First-principles data

Calculations on a pair of neutral Be and Al atoms in vacuum (lowest electronic state found, head-on collision, by centre-of-mass energy) with scalar-relativistic ωB97M-V (remark: not checked against measurements) yield a r_min(E = 1 eV) of 1.841 Å, a r_min(E = 3 eV) of 1.600 Å, a r_min(E = 10 eV) of 1.268 Å, a r_min(E = 30 eV) of 0.910 Å, a r_min(E = 100 eV) of 0.615 Å and a r_min(E = 300 eV) of 0.4154 Å.
Calculations on Cr(Si) in c-Si (charge 0, spin 1, about Td symmetry, nucleus: Si with 3 Si at 2.35 Å and 1 Cr at 2.44 Å, 2.44 Å from the atom with the most spin, mean of 4 alike) with HSE (remark: may be spin-contaminated; the isotropic part lacks core polarization) yield a smallest-magnitude principal value of the ²⁹Si hyperfine tensor of 77.4 MHz, a ²⁹Si hyperfine parameter A2 (principal values ordered by magnitude) of 77.4 MHz and a ²⁹Si HF tensor principal value Aii (largest in magnitude) of 115 MHz.
With ωB97X-D3(BJ), we obtain for gaseous SiH(NH2)2 (name: diamidohydridosilicon) a ZPE of 1.627 eV, a harmonic frequency of the softest vibrational mode of 188 cm-1 and a highest harmonic vibrational frequency of 3724 cm-1.
Calculations on a free-standing (-111) film of 5 cation layers cut from monoclinic (P21/c) ZrO2 (with 2 H2O taken up on each face per 44 Å² cell) with LDA on r²SCAN+rVV10 geometries (remark: the same calculation in r2SCAN+rVV10 missed its lab check) yield a surface formation energy (mean of both faces, relative to the crystal and free H2O at 0 K) of 0.12 J m-2 and an E_ads per H2O on the clean slab (negative if exothermic) of -1.631 eV.
Calculations on a V_O–NH complex near the a-SiO2/a-InGaZnO4 interface (model 2) (6.6 Å into the amorphous InGaZnO4 from interface 1) with HSE (remark: one site in one model; the passivant doesn't stay bonded at the defect) yield a net spin magnetic moment in charge state 0 of 0.00 μB.
Calculations on N2 adsorbed on Ru/Si-terminated CsCl-type RuSi(110) with optB88-vdW//rev-vdW-DF2 (remark: the same calculation in rev-vdW-DF2 missed its lab check on binding energies) yield a G_ads (harmonic), 10 Pa, 200 °C of 0.58 eV, a G_ads (harmonic), 10 Pa, 300 °C of 0.80 eV and a G_ads (harmonic), 10 Pa, 400 °C of 1.02 eV.
Calculations on CH on Ru(0001) with 3.9 preadsorbed O atoms per nm² (1.02 nm² cell) with rev-vdW-DF2 yield a net charge of the adsorbed species by Bader analysis of -0.41 e, a Δφ on adsorption of -0.09 eV and a largest harmonic frequency of the adsorbed species of 2979 cm-1.
Calculations on nitrogen substituting for oxygen in amorphous indium gallium zinc oxide (In:Ga:Zn = 3:2:1) (mean over sites) with HSE06 (relaxed in HSE06) (remark: a learned potential made the glass; not checked against measurements, and a related check on crystals missed) yield an incorporation energy of ½N2 into the O vacancy (initial charge 0, final charge -1, Fermi energy at the CBM, negative if exothermic) of 0.16 eV and an incorporation energy of ½N2 into the O vacancy (initial charge +2, final charge -1, Fermi energy at the CBM, negative if exothermic) of 0.22 eV.